Computed values

| crystal | case | theory | remark | minimum B–F bond length [Å] | longest B–F bond length [Å] | B–O(surf) bond length [Å] | height relative to the topmost heavy atom of the surface before adsorption [Å] |
|---|---|---|---|---|---|---|---|
| non-crystalline SiO$_2$ carrying 4.1 OH per nm² of surface | B atom (bonded to 3 F, and to O of the surface) of intact adsorbed BF3, coverage = 0.69/nm2 | r2SCAN+rVV10 | one small patch, and a learned potential made the glass; the surface is metastable, as it has a lower form; at best metastable, as a reacted form is lower | 1.35 | 1.41 | 1.59 | 1.0 |